Formula	Symmetry	Theory	Remark	Result
Mo(110) on MgTiO3(10−14) (ilmenite structure)	-	r²SCAN+rVV10 with HSE06 band edges	-	barrier height Φ_Bn 0.903 eV
Sc₅O₂	C2/m	DFT-r2SCAN	the crystal is unstable	reaction exothermicity with solid nickel 1.37 eV per Ni atom
In₀.₁₈₇₅Al₀.₆₈₇₅Ga₀.₁₂₅N/gallium nitride interface grown on GaN(0001)	-	HSE06 + SOC	-	ΔE_c (GaN relative to In₀.₁₈₇₅Al₀.₆₈₇₅Ga₀.₁₂₅N) -0.245 eV; calculated band gap of In₀.₁₈₇₅Al₀.₆₈₇₅Ga₀.₁₂₅N 3.78 eV; calculated band gap of GaN 3.22 eV
Os₃Ta electrode on amorphous alumina	-	DFT-r2SCAN	a learned potential made the glass	Φ_m,vac (separated metal slab) 4.33 eV; W_sep (unrelaxed) 2.58 J/m²
2D heterostructure zirconium nitride iodide/molybdenum diselenide	-	r²SCAN+rVV10 with HSE06 band edges	this method failed a lab check: barrier for holes	ΔE_v (MoSe₂ relative to ZrNI) -0.225 eV
rhombohedral boron subphosphide (0001) on top of hexagonal molybdenum diselenide (0001)	-	r²SCAN+rVV10 with HSE06 band edges	-	ΔE_v (B₆P relative to MoSe₂) -1.25 eV; ΔE_c (B₆P relative to MoSe₂) 0.550 eV
MAX-phase Ti₂AlN(0001)/rhombohedral copper gallium oxide (011̄2) stack	-	r²SCAN+rVV10	this method failed a lab check: work of separation	work of separation (WoS) 3.60 J/m²
cubic MgAu(110)/tetragonal InPS₄(100) stack	-	r²SCAN+rVV10	this method failed a lab check: work of separation	work of separation (WoS) 0.905 J/m²